Computed values

| Formula | Space group | Method | Result |
|---|---|---|---|
| YRhHgZn3 | R3m | r²SCAN | net moment 0.00 μB per atom |
| Ni7Cu | Fm-3m | r²SCAN | bulk modulus 213 GPa |
| LiSi2N3 | Imm2 | HSE | calculated least direct gap 4.16 eV |
| SrYO2 | C2/m | r²SCAN | volume 19.2 Å³ per atom |
| RbLiCu2Cl4 | I222 | AFQMC on cohesion (against r2SCAN+rVV10) | correction by AFQMC to the cohesive energy -0.07 eV per atom |
| Sr3Tm2Si5 | Cmcm | r²SCAN | energy of formation -0.61 eV per atom |
| 2H-CuCoO2 | - | r2SCAN+U | net moment 0.00 μB per atom |
| Sr2Cu2IrO5 | C2/c | r²SCAN | volume 12.9 Å³ per atom |
| WCo2Pt | I-4m2 | r²SCAN | energy of formation -0.05 eV per atom |
| BiAlO3 | Cm | r2SCAN+rVV10 | energy of formation -2.34 eV per atom |
| PtIrBr7 | P21/c | r2SCAN+rVV10 | density 6.46 g/cm³; energy above competing phases 0 meV/atom; cohesive energy 3.02 eV/atom |
| Ca5MgFe4(CO2)2(CO3)12 | P-1 | r²SCAN | gain of a spin spiral over the lowest collinear order 2.1 meV per magnetic atom; twist of the spin spiral 247 ° per nm; period of the spin spiral 15 Å; angle from collinear of the spiral's nearest spins that turn 68 ° |
| Ti2PN | Pnma | r2SCAN+rVV10 | net moment 0.00 μB per atom |
| LaMg3N3 | P6_3/mmc | r²SCAN | net moment 0.00 μB per atom |
| scandium sesquiselenide | Immm | the learned potential PET-MAD, at its own relaxed structure and not DFT's | volume in a learned potential, at its own relaxed structure 24.48 Å³ per atom; formation energy in a learned potential, at its own relaxed structures -1.947 eV per atom; energy above rivals in a learned potential, at its own relaxed structures 33 meV per atom |
| TaNb3C4 | Cmmm | r²SCAN | volume 11.2 Å³ per atom |